Computed values

According to B2GP-PLYP-D3(BJ)//ωB97X-D3(BJ), gaseous BMe2(dmp) (name: (3-dimethylaminopropyl)dimethylborane) (remark: not checked against measurements) has a vertical ionization energy of 9.05 eV and an adiabatic ionization energy of 7.74 eV.
According to PBE0-D3(BJ)//ωB97X-D3(BJ), gaseous AsMe2(SiMe3) (name: dimethyl(trimethylsilyl)arsine) (remark: not checked against measurements) has a vertical ionization energy of 7.90 eV and an adiabatic ionization energy of 7.20 eV.
At the r2SCAN-D4//ωB97X-D3(BJ) level, gaseous AsMe2(tBu) (name: (tert-butyl)dimethylarsine) (remark: this method's mean absolute error is over its lab check's limit) shows a vertical ionization energy of 8.10 eV.
According to PBE0-D3(BJ)//ωB97X-D3(BJ), gaseous Cu(acac)(thf) (name: (acetylacetonato)(tetrahydrofuran)copper) (remark: not checked against measurements; the double hybrid and the other functionals disagree) has a vertical ionization energy of 6.58 eV.
According to r2SCAN-D4//ωB97X-D3(BJ), gaseous Co(CO)(NO)(PMe3) (name: carbonyl(nitrosyl)(trimethylphosphine)cobalt) (remark: not checked against measurements) has a vertical ionization energy of 6.90 eV, an adiabatic ionization energy of 6.75 eV, a vertical electron affinity of 0.74 eV, an adiabatic electron affinity of 1.14 eV and an anion vertical detachment energy of 1.52 eV.
According to B2GP-PLYP-D3(BJ)//ωB97X-D3(BJ), gaseous AsCl2(OiPr) (name: dichloro(isopropoxy)arsine) (remark: not checked against measurements) has a vertical ionization energy of 10.45 eV, an adiabatic electron affinity of 1.32 eV and an anion vertical detachment energy of 3.37 eV.
According to CCSD(T)//ωB97X-D3(BJ), gaseous SbCl3(PMe3) (name: trichloro(trimethylphosphine)antimony) (remark: not checked against measurements) has a vertical ionization energy of 8.77 eV, an adiabatic ionization energy (the cation is in loosely held pieces) of 7.75 eV, an adiabatic electron affinity of 1.45 eV and an anion vertical detachment energy of 2.53 eV.
According to CCSD(T)//ωB97X-D3(BJ), gaseous CuCp(C2H4) (name: (cyclopentadienyl)(ethylene)copper) (remark: not checked against measurements) has a vertical ionization energy of 7.61 eV and an adiabatic ionization energy of 7.47 eV.
At the r2SCAN-D4//ωB97X-D3(BJ) level, gaseous Zr(OMe)3(OSiMe3) (name: trimethoxo(trimethylsiloxo)zirconium) (remark: not checked against measurements) shows a vertical ionization energy of 8.48 eV and an adiabatic ionization energy of 8.47 eV.
According to CCSD(T)//ωB97X-D3(BJ), gaseous SnMe3(iPr) (name: isopropyltrimethyltin) (remark: not checked against measurements) has a vertical ionization energy of 8.88 eV and an adiabatic ionization energy of 7.93 eV.
According to ωB97M-V//ωB97X-D3(BJ), gaseous S(NEtMe)2 (name: bis(ethylmethylamido)sulfur) (remark: not checked against measurements) has a vertical ionization energy of 8.12 eV and an adiabatic ionization energy of 7.10 eV.
According to B2GP-PLYP-D3(BJ)//ωB97X-D3(BJ), gaseous GaCl2(hfac) (name: dichloro(hexafluoroacetylacetonato)gallium) (remark: not checked against measurements) has a vertical ionization energy of 10.88 eV, an adiabatic ionization energy of 10.25 eV, a vertical electron affinity of 2.06 eV, an adiabatic electron affinity of 2.68 eV and an anion vertical detachment energy of 3.17 eV.